When Ni₅AuZn₆ (Pmmm) is calculated with r2SCAN, the DOS near EF (about ±0.4 eV) is 0.318 states/eV per atom.
We ran PBE on Cr₂As (P4/nmm) (biaxially strained by +2% in the (001) plane, cell otherwise fixed) (remark: doubtful) and found that its DOS near EF (about ±0.4 eV) is 0.973 states/eV per atom and its largest local magnetic moment (spin contribution) is 1.598 Bohr magnetons. In experiments on unstrained Cr2As (P4/nmm), the ordered moment is 1.2 μB (for Cr, 77 K, Cr II site).
We ran PBE+D3(BJ) on TaMo₃S₅Se₃ (Pm) (-0.75% [001] uniaxial strain) and found that its DOS near EF (about ±0.4 eV) is 0.232 states/eV per atom, its strain-induced change in total energy is 0.345 meV/atom and its uniaxial stress σ (positive in tension) is -0.529 GPa.
We ran LDA on CaMgCo₂Al₈ (Cmmm) and found that its DOS near EF (about ±0.4 eV) is 0.277 states/eV per atom.
We ran PBEsol on hexagonal close-packed Ba and found that its DOS near EF (about ±0.4 eV) is 1.681 states/eV per atom, its direction-averaged Drude plasma frequency is 2.521 eV, its intraband plasma energy for polarisation parallel to the basal plane is 2.569 eV, its c-axis Drude plasma frequency is 2.423 eV, its product of resistivity and electron mean free path, averaged over directions is 26.30 10⁻¹⁶ Ω m² and its (ρλ)_ab is 25.78 10⁻¹⁶ Ω m².
When RuIrCo (P3m1) is calculated with PBE, the DOS near EF (about ±0.4 eV) is 1.190 states/eV per atom and the largest local magnetic moment (spin contribution) is 1.381 Bohr magnetons.
When TaNbMo₂Ni₁₂ (Pmm2) (biaxially strained by -2.25% in the (001) plane, cell otherwise fixed) is calculated with LDA, the DOS near EF (about ±0.4 eV) is 0.636 states/eV per atom and the mean in-plane stress (negative in compression) is -15.57 GPa.
When CoNiSi₄ (C2/m) (under biaxial strain of -2.4% in the (001) plane) is calculated with r2SCAN, the DOS near EF (about ±0.4 eV) is 0.159 states/eV per atom.
We ran revTPSS on CP₂ (Pa3̄) and found that its DOS near EF (about ±0.4 eV) is 0.415 states/eV per atom.
We ran PBEsol on SnGeBi₄Te₈ (C2/m) (under biaxial strain of -0.75% in the (001) plane) and found that its DOS near EF (about ±0.4 eV) is 0.445 states/eV per atom.
When ReW₃Se₄Te₄ (P3m1) is calculated with optB86b-vdW, the DOS near EF (about ±0.4 eV) is 0.305 states/eV per atom, the spin polarization ratio near the Fermi energy is 10.26 % and the largest local magnetic moment (spin contribution) is 0.467 Bohr magnetons.
When YSc2N3 (P-3m1) (+1% biaxial strain in the (0001) plane, other dimensions held) is calculated with PBEsol, the DOS near EF (about ±0.4 eV) is 0.041 states/eV per atom, the strain-induced change in total energy is 3.423 meV/atom and the mean in-plane stress (negative in compression) is 4.644 GPa.
We ran r2SCAN on Hf₇CN₆ (R3̄m) (biaxially strained by +2% in the (0001) plane, cell otherwise fixed) and found that its DOS near EF (about ±0.4 eV) is 0.287 states/eV per atom, its strain-induced change in total energy is 17.89 meV/atom and its mean in-plane stress (negative in compression) is 12.08 GPa.
We ran PBE on Cu₂CoAl (P3̄m1) (+0.75% [0001] uniaxial strain) and found that its DOS near EF (about ±0.4 eV) is 0.687 states/eV per atom, its largest local magnetic moment (spin contribution) is 1.716 Bohr magnetons, its strain-induced change in total energy is 0.435 meV/atom and its uniaxial stress σ (positive in tension) is 1.631 GPa.
We ran SCAN on Fe2OS (C2/m) and found that its DOS near EF (about ±0.4 eV) is 0.336 states/eV per atom and its largest local magnetic moment (spin contribution) is 3.304 Bohr magnetons.
When Ga₄GeTe₇ (P3̄m1) is calculated with rev-vdW-DF2, the DOS near EF (about ±0.4 eV) is 0.464 states/eV per atom.
When TaNbN2 (Imm2) is calculated with rev-vdW-DF2, the DOS near EF (about ±0.4 eV) is 0.091 states/eV per atom.
We ran RPBE on Ti₄Co₇Ge₆ (Im3̄m) (remark: doubtful) and found that its DOS near EF (about ±0.4 eV) is 0.693 states/eV per atom.
We ran PBEsol on Hf2Zr3MoN6 (Cm) (-1.5% biaxial strain in the (100) plane) and found that its DOS near EF (about ±0.4 eV) is 0.354 states/eV per atom.
When Pt₈GeSi₃ (P2/m) (under biaxial strain of +1% in the (001) plane) is calculated with PBEsol, the DOS near EF (about ±0.4 eV) is 0.275 states/eV per atom, the strain-induced change in total energy is 3.394 meV/atom and the mean in-plane stress (negative in compression) is 3.324 GPa.
When Co₃NiSi₈ (C2/m) (under biaxial strain of +0.8% in the (100) plane) is calculated with PBE, the DOS near EF (about ±0.4 eV) is 0.283 states/eV per atom, the strain-induced change in total energy is 1.719 meV/atom and the mean in-plane stress (negative in compression) is 2.557 GPa.
We ran WC on Zr₃Ti₄N₇ (C2/m) and found that its DOS near EF (about ±0.4 eV) is 0.403 states/eV per atom.
When W₅MoN₆ (Imm2) (under biaxial strain of +4.5% in the (001) plane) is calculated with r2SCAN, the DOS near EF (about ±0.4 eV) is 0.391 states/eV per atom, the strain-induced change in total energy is 86.62 meV/atom and the mean in-plane stress (negative in compression) is 25.69 GPa.
We ran PBE+D3(BJ) on WMoTa₂S₈ (P3m1) (under biaxial strain of -1% in the (0001) plane) and found that its DOS near EF (about ±0.4 eV) is 0.314 states/eV per atom, its strain-induced change in total energy is 3.427 meV/atom and its mean in-plane stress (negative in compression) is -2.877 GPa.